DFT results

| compound | symmetry | method | volume [Å³ per atom] |
|---|---|---|---|
| Ba$_{2}$Zn | #139 | r²SCAN | 44 |